Simulation summary

The neutral point defect Vac$_{Be}$ in Sr$_{3}$BeN$_{2}$O (space group No. 123) (28-atom cell) was studied in PBEsol+SOC (remark: doubtful: the moment doesn't fit the electron count, so bands are partly filled on this k-mesh), where its theoretical widest band gap in the vicinity of the Fermi level equals 0.792 eV and its theoretical HOMO-LUMO gap equals 0.000 eV. Within DD-r2SCANH, LaB3O6 (space group C2/c) is found to have a theoretical widest band gap in the vicinity of the Fermi level of 9.282 eV and a theoretical HOMO-LUMO gap of 9.282 eV.